DFT results

PBE0 gives neutral Cl_i in CsClF2 [C2/m, #12] (32-atom cell) a calculated E_LUMO − E_HOMO of 3.266 eV, a total magnetization of the cell of 1 μB and a maximum local spin moment of 0.580 μB.